Q: What does PBEsol give for CdZn25OS25 (space group R3)?
A: The computed energy band gap is 1.75 eV.

Q: What does r2SCAN give for Si: the Si(001) surface with 3 F added, structure b0271a?
A: The energy relative to the starting structure is -1.42 eV.

Task: estimate the PBE result for VMn (space group P4/nmm).
Answer: ρ 7.37 g cm⁻³, energy relative to competing phases 164 meV/atom, E_coh per atom 4.76 eV per atom and N(E_F) 1.04 per eV per atom

Q: What does band alignment in G0W0 (on r2SCAN's bands) give for hafnium nitride chloride(0001) (space group R3̄m)?
A: The IP (G0W0) is 7.64 eV and the G0W0 electron affinity of the most stable surface is 4.08 eV.

Q: What does r2SCAN give for La₂IrSi₃ (lanthanum iridium silicide) (space group P6/mmm)?
A: The magnetization M is 0.00 Bohr magnetons per atom.

Q: What does RPBE adsorption energies and vibrations in a desorption rate by detailed balance give for Pt₃Sn on Re(0001) at 200 °C and −1% strain?
A: The desorption temperature (T_d) is 129 K.

Q: What does HSE06 give for Rb2TiCl4F2 (space group C2/m)?
A: The computed energy band gap is 3.49 eV.

Task: estimate the r2SCAN result for HfN on 1.8 nm HfO2 and 0.5 nm SiO2, cap plane with 1 Sr, oxygen plane with 2 N.
Answer: Vth -0.0130 V, base-10 logarithm of the gate leakage current density -1.39 A/cm² and metal gate EWF 4.18 eV

Q: What does r2SCAN give for lithium-doped CdTe with a dopant concentration of 10^20.7 cm⁻³, grown at 1000 °C and anion share 0 (remark: in holes, at the solubility limit)?
A: The doping limit in cm⁻³ (log10) is 18.31.

Q: What does spin-polarised PBEsol give for Ir/Co2/Os1/Ag2 at +0.5% strain?
A: The workfunction is 4.76 eV and the cap work of separation is 6.26 J m-2.

Task: estimate the PBE result for L12 Pt₃Sc(110) (space group Pm3̄m).
Answer: surface energy σ 2.00 J m-2

Q: What does r2SCAN+rVV10 give for a (101̄2)-oriented surface of NaCoS₂ (sodium cobalt sulfide) (space group P3̄m1) (no spin)?
A: The surface energy σ is 0.80 J m-2.

Q: What does r2SCAN+rVV10 give for the (110) surface of KBaAs (space group F-43m)?
A: The E_vac − E_VBM is 2.88 eV.

Q: What does r2SCAN give for YPdGe₂ (yttrium palladium germanide) (space group Immm)?
A: The ρ is 7.32 g cm⁻³, the energy relative to competing phases is 7 meV/atom, the E_coh per atom is 4.79 eV per atom and the N(E_F) is 0.33 per eV per atom.

Task: estimate the r2SCAN result for LiSrF3 (space group Pm-3m).
Answer: ρ 4.54 g cm⁻³, energy relative to competing phases 43 meV/atom and E_coh per atom 4.97 eV per atom

Task: estimate the r2SCAN+rVV10 result for Ca2ZnBi2 (space group Cmc21).
Answer: formation energy of the most stable exchange antisite pair 1.77 eV